| crystal | space group | case | method | remark | result |
|---|---|---|---|---|---|
| Ga3SbSe2Te4 | Pm | - | Hartree-Fock | - | E_onset (α = 10 μm⁻¹) 6.356 eV; reflectance (589 nm) 19.87 %; refractive index n (λ = 589 nm) 2.608; refractive index n (λ = 193 nm) 4.408; extinction coefficient at 193 nm 0.281 |
| triclinic Hf4Mn2Fe3Co3 | P-1, #2 | - | HSE06 | doubtful: it includes the strain energy of another functional's geometry | formation enthalpy -0.02 eV per atom |
| tetragonal Mg4HfAg5 | P4/mmm, #123 | - | TM | - | reflectance (589 nm) 62.84 %; refractive index n (λ = 589 nm) 2.366; extinction coefficient at 589 nm 3.761; refractive index n (λ = 193 nm) 0.853; extinction coefficient at 193 nm 1.386 |
| orthorhombic MnZnF4 | Pnc2, #30 | - | PBEsol | not the ground state | largest on-site spin moment 4.315 μ_B |
| rhombohedral PbZrPI | R3m, #160 | - | HSE06 | doubtful: it includes the strain energy of another functional's geometry | formation enthalpy -0.56 eV per atom |
| cubic cesium hexafluoroscandate (Cs3ScF6) | Fm-3m, #225 | - | SCAN+rVV10 | - | computed smallest direct gap 7.259 eV |
| D019 Ti3In | P63/mmc | +1% uniaxial strain along [1-100] | r2SCAN-L | - | density of states N(E) averaged over approximately EF ± 0.2 eV 0.942 states/eV per atom |
| NiAs-type ScTe | P63/mmc | -1.5% biaxial strain in the (10-10) plane | r2SCAN | - | density of states N(E) averaged over approximately EF ± 0.2 eV 0.766 states/eV per atom; total energy per atom referenced to zero strain 4.592 meV atom⁻¹; average in-plane stress (σxx + σyy)/2 (tensile > 0) -1.757 GPa |